{"formula": "Co3Ni", "sg": "R-3m", "xc": "MEAM (force field)", "remark": "without LO-TO splitting", "ω_max(Γ) [cm-1]": 296}
{"formula": "CTe2", "sg": "Cmce", "xc": "HSE06+D3", "remark": "without LO-TO splitting", "ω_max(Γ) [cm-1]": 1121}
{"formula": "Mg2Pt9Au", "sg": "P4/mmm", "xc": "GGA-PBEsol", "remark": "without LO-TO splitting", "ω_max(Γ) [cm-1]": 294}
{"formula": "antiperovskite Ba3SnO", "sg": "Pm-3m", "case": "-1.5% uniaxial strain along [001]", "xc": "GGA-PBEsol", "remark": "without LO-TO splitting", "ω_max(Γ) [cm-1]": 192}